Calculated properties

Within rev-vdW-DF2, the reaction SiCl3F* → SiCl3* + F* on Si/Ti-terminated Ti5Si3(0001) (remark: the program warned about an electronic state; the barrier may be too low, as DFT didn't follow the whole path) is found to have a TS F···Si distance (bond cleavage) of 2.31 Å, an imaginary frequency of the transition state (magnitude, rigid slab) of 85 cm⁻¹, a Bader charge on the adsorbate in the transition state (net) of -1.32 e and a ZPE correction to the forward barrier of -0.02 eV.